First-principles data

crystal; case; functional; length of the newly formed O-As bond in the product [Å]; length of the newly formed H-As bond in the product [Å]
clean (001) surface of GaAs in the c(4×4)β structure; reaction H2O(g) → OH* + H* (dissociative adsorption) at the two atoms of one dimer (bare As and bare As), central dimer of the block, 1.28 nm² surface cell; r2SCAN+rVV10; 1.88; 1.51